Calculated properties

Task: estimate the PBEsol on r2SCAN geometries result for a struck N lattice atom in Si3N4 (β-Si3N4 structure, on a threefold axis, bonded to 3 Si, 182-atom cell at 0 K, kicked along [-0.81 1 -0.19 -0.42], 18° from pointing at a bonded neighbour, on a line that passes 0.6 Å from the Si atom 1.6 Å ahead, one trajectory after a recoil of 32.6 eV) (remark: not checked against measurements).
Answer: energy stored in the relaxed damage 8.90 eV